Computed values

Co3 Ni1 Ti4 (space group No. 38) by PBEsol → lattice constant a 4.008 Å, b lattice parameter 2.961 Å, c lattice constant 17.43 Å, D_calc 6.854 g/cm^3, mean nearest-neighbour distance 2.406 Å
Al3 Ga5 S1 Se7 (space group No. 156), pressurized to 2 GPa by HSE06+D3 → lattice constant a 3.688 Å, c lattice constant 31.37 Å, D_calc 4.559 g/cm^3, mean nearest-neighbour distance 2.418 Å, minimum first-shell coordination distance d_min of Se 2.416 Å, longest center-to-vertex distance in the Se coordination polyhedron 2.436 Å
Cs3 Nb1 O4 (space group No. 44), biaxial ε_∥ = +1.5%, (001) plane by HSE06 → lattice constant a 6.756 Å, b lattice parameter 9.298 Å, c lattice constant 6.996 Å, D_calc 4.199 g/cm^3, mean nearest-neighbour distance 2.210 Å, minimum first-shell coordination distance d_min of Cs 2.789 Å
As6 Cd1 Sb2 Sn4 Zn3 (space group No. 1) by r2SCAN → lattice constant a 7.389 Å, b lattice parameter 7.399 Å, c lattice constant 8.552 Å, D_calc 5.556 g/cm^3, mean nearest-neighbour distance 2.545 Å